Computed values

Q: What does ωB97M-V//ωB97X-D3(BJ) give for the dissociation of BS⁻ into B and S⁻ in the gas phase (remark: not checked against measurements)?
A: The dissociation energy at 0 K is 6.01 eV.

Task: estimate the DFT-r2SCAN result for substitutional nitrogen next to substitutional zinc (N(Si)–Zn(Si)) in diamond cubic Si (Fd-3m, cubic) (lowest-energy configuration for each charge state).
Answer: relaxation volume (charge 0) -21.7 Å³, slope of the formation energy with tensile biaxial strain in the (001) plane (charge 0, minimum over orientations) 126 meV/%, slope of the formation energy with tensile biaxial strain in the (001) plane (charge 0, maximum over orientations) 186 meV/%, slope of the formation energy with tensile strain under uniaxial stress along [110] (charge 0, minimum over orientations) 45 meV/% and slope of the formation energy with tensile strain under uniaxial stress along [110] (charge 0, maximum over orientations) 130 meV/%

Task: estimate the transition-state theory on rev-vdW-DF2//r2SCAN+rVV10 result for the reaction Ru(dmbd)(CO)3 → Ru(dmbd)(CO)2* + CO* (Ru(dmbd)(CO)3 = tricarbonyl(2,3-dimethylbutadiene)ruthenium) at a full inhibitor layer of butanethiol (bound by BuSH → C4H9S* + ½ H2; 5.6 per nm²) on clean (100) surface of TiN (10 Pa gas pressure, 1.78 nm² cell) (remark: not checked against measurements; from a constrained structure, not a true saddle; its electronic state is in doubt; the final products' energy is unknown; the inhibitors move aside, over an unknown barrier; the reference layer relaxed to a lower form; with estimated vibrations).
Answer: log10 of the net rate per site in s⁻¹, ignoring competing reactions (150 °C) -75.2, log10 of the net rate per site in s⁻¹, ignoring competing reactions (250 °C) -61.4 and log10 of the net rate per site in s⁻¹, ignoring competing reactions (350 °C) -52.0

Task: estimate the r2SCAN-D4//ωB97X-D3(BJ) result for the O-loss channel forming GeF⁻ in DEA to gaseous GeOF (remark: not checked against measurements).
Answer: thermochemical threshold energy at 0 K 3.15 eV

Q: What does r2SCAN+rVV10//rev-vdW-DF2 give for the reaction Hacac* → acac* + H* on Ni/Si-terminated NiSi(111) (Hacac: acetylacetone (enol), acac: acetylacetonate) (remark: the same calculation in rev-vdW-DF2 missed its lab check)?
A: The activation barrier from the adsorbed reactant is 0.44 eV and the energy of the transition state relative to the gas-phase reactant is -1.71 eV.

Q: What does rev-vdW-DF2 give for the H-elimination step cyclo[CCCHCHCHCH]* → cyclo[CCCCHCHCH]* + H* on an Rh(211) slab (remark: this method missed its lab check)?
A: The activation barrier from the adsorbed reactant is 0.93 eV.

Q: What does DFT-HSE06 give for Mn on Ga's site next to a vacancy of Ga in wurtzite GaN (P63mc) (net spin 2 μB at charge -1 and 3 μB at charge -2) (remark: the spin is unsure; may be a broken-symmetry spin state)?
A: The mass-weighted displacement ΔQ between the charge states (-1/-2) is 1.69 amu^½ Å and the largest displacement of an atom between the charge states (-1/-2) is 0.10 Å.

Q: What does one-shot HSE06 on r2SCAN+rVV10 orbitals and geometries give for an isolated slab with 16 metal-atom layers built from bulk ferroelectric Pca21 Hf0.5Zr0.5O2 in the (110) orientation (polar c axis, layer-by-layer Hf/Zr ordering, no adsorbates) (remark: not checked against measurements; the k-mesh can miss a band edge)?
A: The ionisation energy (mean of both faces) is 6.58 eV, the electron affinity (mean of both faces) is 1.38 eV and the calculated band gap (counting any surface states) is 5.2 eV.

Q: What does optB88-vdW//rev-vdW-DF2 give for the reaction Ru(acac)* → Ru(CH3C(O)CHC(CH2)O)* + H* on Ru(10-11) (acac: acetylacetonate) (remark: the same calculation in rev-vdW-DF2 missed its lab check; close to its periodic image, so may depend on the cell's size; the barrier may be too low, as DFT didn't follow the whole path)?
A: The activation barrier from the adsorbed reactant is 0.45 eV.

Q: What does scalar-relativistic r2SCAN give for an isolated pair of neutral K and Bi atoms (lowest electronic state found, relative to the separate atoms) (remark: not checked against measurements; lacks spin-orbit coupling, which matters here)?
A: The interaction energy (1.1 Å apart) is 136.7 eV, the interaction energy (1.2 Å apart) is 94.32 eV, the interaction energy (1.3 Å apart) is 65.40 eV, the interaction energy (1.4 Å apart) is 45.43 eV, the interaction energy (1.5 Å apart) is 31.60 eV and the interaction energy (1.6 Å apart) is 22.04 eV.

Q: What does rev-vdW-DF2 give for In_Pd in the outermost atomic layer of Pd(111) (remark: this method missed its lab check on pure metals)?
A: The substitution energy (In taken from gaseous InH3 minus 3/2 H2, Pd returned to solid Pd) is -4.41 eV and the segregation energy (from the like site 4.5 Å deep, negative if this site is favored) is -0.38 eV.

Task: estimate the DFT-r2SCAN result for an O atom (bonded to 1 Ga and 3 Zn; 3.80 Å from the defect) at interstitial H (charge -1; as a hydroxyl; nearest metals Zn at 2.2 Å, Zn at 2.4 Å, In at 2.8 Å, Ga at 2.9 Å and Zn at 3.1 Å) in amorphous InGaZnO4 (remark: not checked against measurements; a learned potential made the glass; metals trap two of the electrons, and in HSE06 such forms are almost never as stable as charge +1; includes a lasting rearrangement of the glass; without the cell's charged background, about 0.2 eV higher per unit of positive charge; with the core hole its sign may differ).
Answer: initial-state O 1s binding-energy shift (relative to its element's mean in the defect-free film) 0.21 eV and initial-state O 1s binding-energy shift (relative to the same atom without the defect) 0.04 eV

Q: What does CCSD(T)//ωB97X-D3(BJ) give for MoCl3(NH2) → MoCl3 + NH2 (gas phase) (remark: not checked against measurements)?
A: The bond dissociation energy at 0 K is 3.07 eV.

Task: estimate the transition-state theory on r2SCAN+rVV10 result for the reaction [C4H9S]* + Ru(EtCp)2 → EtCp* + [C4H9S]Ru(EtCp) (Ru(EtCp)2 = bis(ethylcyclopentadienyl)ruthenium) at a full inhibitor layer of butanethiol (bound by BuSH + OH* → C4H9S* + H2O; 3.1 per nm²) on non-crystalline Ta2O5 with 4.7 surface OH groups per square nanometer (10 Pa gas pressure, 1.27 nm² cell) (remark: not checked against measurements; from a constrained structure, not a true saddle; one patch of a glass that a learned potential made; the separated products may be too high; the slab has a lower form; with estimated vibrations).
Answer: log10 of the net rate per site in s⁻¹, ignoring competing reactions (150 °C) -29.1, log10 of the net rate per site in s⁻¹, ignoring competing reactions (250 °C) -24.0 and log10 of the net rate per site in s⁻¹, ignoring competing reactions (350 °C) -20.5

Task: estimate the DFT-PBEsol result for Ti/C co-substituted B1-AlN (Ti on 4.17% of cation sites, C on 4.17% of anion sites) (zero pressure, one Al46Ti2C2N46 SQS) (remark: the same calculation in r2SCAN+rVV10 missed its lab check).
Answer: energy relative to the wurtzite phase 188.1 meV per formula unit

Q: What does PBE0-D3(BJ)//ωB97X-D3(BJ) give for the gas-phase ion-pair formation e⁻ + BEt2Cl → BEt2⁺ + Cl⁻ + e⁻ (remark: not checked against measurements)?
A: The thermochemical threshold energy at 0 K is 7.69 eV.